Calculations on trigonal GdGeSbO₆ (P312) with DFT (r2SCAN) yield a magnetic moment at the Gd site of 6.88 Bohr magnetons. Calculations on rhombohedral Ra₂AmB₆O₁₂ (R3̄) with DFT (r2SCAN) yield a magnetic moment at the Am site of 6.27 Bohr magnetons. With r2SCAN+U, we obtain for triclinic lithium manganese aluminum oxide (Li₃MnAl₂O₆) (P1̄) a magnetic moment at the Mn site of 3.25 Bohr magnetons. Calculations on FeCo7Rh2 (P-1) with DFT (r2SCAN) yield a magnetic moment at the Fe site of 3.05 Bohr magnetons and a magnetic moment at the Rh site of 0.83 Bohr magnetons. Calculations on Sr2ZnFeO6 (Fm-3m) with r2SCAN+U yield a magnetic moment at the Fe site of 2.67 Bohr magnetons and a magnetic moment at the O site of 0.16 Bohr magnetons. Calculations on tetragonal zirconium vanadium copper germanide (ZrVCu₂Ge₄) (P4mm) with DFT (r2SCAN) yield a magnetic moment at the V site of 0.14 Bohr magnetons. With r2SCAN+U+rVV10, we obtain for CsTl2MnBr6 (P21/c) a magnetic moment at the Mn site of 4.05 Bohr magnetons. Calculations on tetragonal Ce₂AgO₂Se₂ (P4̄m2) with DFT (r2SCAN) yield a magnetic moment at the Ce site of 0.54 Bohr magnetons and a magnetic moment at the Se site of -0.04 Bohr magnetons.